Simulation summary

r2SCAN+rVV10 gives YbY2Se4 (ytterbium yttrium selenide) (space group Pnma) a closest Y–Se contact distance of 2.83 angstrom and a closest Yb–Se contact distance of 2.94 angstrom.
r²SCAN predicts that the Zr-Fe-Co compound Zr4FeCo3 (space group I4/mmm) has a real part of the dielectric constant at a wavelength of 633 nm of 9.0 and an imaginary dielectric function ε_2(633 nm) of 21.
r²SCAN predicts that Yb2Tl (space group Pnma) has a real part of the dielectric constant at a wavelength of 633 nm of -2.7 and an imaginary dielectric function ε_2(633 nm) of 19.
r²SCAN gives Ca2Au3Zn (space group Cm) an electric field gradient V_zz at Zn of 4.48 ×10²¹ V/m², a zinc electric field gradient (EFG) asymmetry parameter of 0.00, a Zn quadrupolar coupling magnitude of 13.2 MHz and a highest-frequency Zn NQR line of 3.97 MHz.
r2SCAN+rVV10 gives C15H14N4O (space group P21) an electron occupation of the 2p subshell per nitrogen atom of 3.2 and a DOS-weighted average of E − E_VBM over occupied N 2p states of -5.05 eV.
r2SCAN+rVV10 shifted to the HSE06 gap predicts that MnSe4SiTl2 (space group I-42m) has a static index of refraction (electronic only) of 2.89, an electronic dielectric constant of 8.34, an index of refraction at 589 nm of 3.27, a zero-frequency electronic birefringence Δn(0) of 0.150, a birefringence (λ = 589 nm) of 0.020 and a photon energy hν at the 1 per micron onset of direct absorption of 1.61 eV.
r2SCAN+rVV10 predicts that K3PaBr6 (potassium protactinium bromide) (space group P21/c) has a ΔH_f of -1.8 eV/atom.
r2SCAN+U shifted to the HSE06 gap predicts that Ba3GdFe2O9 (space group P3m1) has an ordinary-ray index of refraction at a wavelength of 589 nm of 2.41 and a real part of the refractive index for E ∥ c at 589 nm of 2.66.
r²SCAN predicts that MgHf3Mn2 (space group P4/mmm) has a reflectance at a wavelength of 450 nm of 52 %, a reflectance at a wavelength of 550 nm of 54 %, a reflectance at a wavelength of 633 nm of 55 % and a reflectance at a wavelength of 650 nm of 55 %.
r²SCAN predicts that Sc2Ag (space group Cmcm) has a bare plasma frequency ω_pl of 3.26 eV, a root-mean-square Fermi velocity of 2.71 ×10⁵ m/s, a ρ_0λ product of 13.8 ×10⁻¹⁶ Ω m², a lowest free-carrier plasma energy of 2.79 eV, a maximum plasma energy ħω_p of 3.68 eV and an electrical resistivity times electron mean free path (ρ·λ) for transport along the best axis of 12.0 ×10⁻¹⁶ Ω m².
r²SCAN predicts that Sr2InAlO5 (strontium indium aluminum oxide) (space group Cmc21) has an electron occupation of the 5s subshell per indium atom of 0.6, a DOS-weighted average of E − E_VBM over occupied In 5s states of -4.40 eV, an electron occupation of the 5p subshell per indium atom of 0.8, a DOS-weighted average of E − E_VBM over occupied In 5p states of -2.47 eV, an electron occupation of the 3p subshell per aluminum atom of 0.7 and a DOS-weighted average of E − E_VBM over occupied Al 3p states of -3.17 eV.
r2SCAN with spin–orbit coupling predicts that NiO6SrTe (space group P312) has a valence-band spin splitting of 56 meV and an energy separation of the spin-split conduction bands of 5 meV.
r2SCAN+U gives manganese(IV) oxide (space group I4/m) a net magnetic moment μ of 0.0 Bohr magnetons per atom.
r²SCAN gives the Zr-Nb-Pt compound Zr2NbPt9 (space group P4/mmm) a Fermi-level DOS including spin-orbit effects of 0.51 per eV per atom and a SOC-corrected cohesive energy of 6.21 eV/atom.
r2SCAN with spin–orbit coupling gives indium(II) telluride (space group R3m) a valence-band spin splitting of 0.00 meV, a coefficient α of the SOC-induced valence-band spin splitting of 0.15 eV Å, an energy separation of the spin-split conduction bands of 17 meV and a k-linear conduction-band spin-splitting coefficient of 0.68 eV Å.
r2SCAN+rVV10 predicts that Br12RhS2 (space group R-3m) has an electric field gradient V_zz at Rh of 6.80 ×10²¹ V/m², a rhodium electric field gradient (EFG) asymmetry parameter of 0.00, an electric field gradient V_zz at S of -10.1 ×10²¹ V/m², a sulfur electric field gradient (EFG) asymmetry parameter of 0.00, a S quadrupolar coupling magnitude of 16.9 MHz and a highest-frequency S NQR line of 8.44 MHz.